First-principles data

[SevenNet-0 (machine-learned potential)] SrCu2Sb2 [P4/nmm, #129], (110) surface plane, 9.0 Å thin film: specific surface energy = 0.43 J/m^2
[LDA] HfZrSe4 [C2/m, #12], ultrathin sheet, 2-layer stack: EA = 5.44 eV
[r²SCAN] BaInBO3F2 [P-62c], Be substituting for B, 1 in 6: total spin magnetic moment of the cell = 1 μB, maximum local spin moment = 0.112 μB
[GGA-PBE] scheelite-type strontium molybdate [I41/a, #88], (001) surface plane, 6.1 Å thin film: theoretical E_g^dir = 3.812 eV
[GGA-PBE] ZrTiN2 [Pmmn, #59], neutral N vacancy defect (next to 2 Ti and 4 Zr), 32-atom supercell: electronic DOS in a window of about ±0.4 eV centered on the Fermi energy = 0.409 states/eV per atom
[GGA-PBEsol] FeCo2 [Cmcm, #63], (001) surface plane, 8.1 Å thin film: work function Φ = 5.13 eV
[GGA-PBE] Ge5STe4 [Cm, #8]: atomic volume = 26.6 Å3/atom
[PBEsol+D3(BJ)] Ga2NAs [Pmn21, #31], (100) surface plane, 3.6 Å thin film: E_vac − E_VBM = 5.54 eV